Density, by material and method

CdI2-type FeBr2
- calculated, GGA-PBE: 4.13 g/cm³
- calculated, rVV10: 4.769 g/cm³
- calculated, r²SCAN+rVV10: 4.79 g/cm³
- calculated, rev-vdW-DF2: 4.93 g/cm³
- expt.: 4.6 g/cm³

KNaFeSi4O10 (P-1)
- calculated, r²SCAN+U: 2.77 g/cm³
- expt.: 2.74 g/cm³ (phenaxite, single crystal)
- expt.: 2.78 g/cm³ (fenaksite, calculated from X-ray cell, natural sample)

alpha-MnTe (P63/mmc)
- calculated, HSE: 6.05 g/cm³
- calculated, r²SCAN+U: 5.97 g/cm³
- calculated, GGA-PBE: 6.461 g/cm³
- calculated, r²SCAN: 6.19 g/cm³
- calculated, HSE06+D3: 6.49 g/cm³
- calculated, r²SCAN+rVV10: 6.3 g/cm³
- expt.: 6 g/cm³ (hexagonal, 298 K)
- expt.: 6.08 g/cm³ (α, NiAs type, 293 K, X-ray unit cell volume)
- expt.: 6.14 g/cm³ (α, NiAs type, from older lattice constants, X-ray lattice constants)

Zr2InC MAX phase (P63/mmc)
- calculated, GGA-PBE: 6.927 g/cm³
- calculated, r²SCAN+rVV10: 7.04 g/cm³
- calculated, r²SCAN: 6.98 g/cm³
- calculated, GGA-PBEsol: 7.166 g/cm³
- expt.: 7.1 g/cm³

arsenopyrite-type FeAsTe
- calculated, r²SCANh: 8.06 g/cm³
- calculated, r²SCAN: 7.98 g/cm³
- calculated, GGA-PBEsol: 8.23 g/cm³
- calculated, r²SCAN+rVV10: 8.07 g/cm³
- calculated, HSE: 8.119 g/cm³
- expt.: 7.98 g/cm³ (arsenopyrite type, 298 K, X-ray density)

NdVO3 (Pnma)
- calculated, r²SCAN+U: 6.79 g/cm³
- calculated, HSE: 6.84 g/cm³
- calculated, r²SCAN+U+rVV10: 6.85 g/cm³
- calculated, r²SCAN: 6.84 g/cm³
- expt.: 6.868 g/cm³ (perovskite, from unit-cell volume)

ameghinite (NaB3O3(OH)4)
- calculated, r²SCAN: 2.08 g/cm³
- expt.: 2.03 g/cm³ (ameghinite, single crystal)
- expt.: 2.037 g/cm³ (ameghinite, single crystal, calculated from X-ray cell)

FeTi2S4 (C2/m)
- calculated, GGA-PBEsol: 4.527 g/cm³
- expt.: 3.95 g/cm³ (heideite)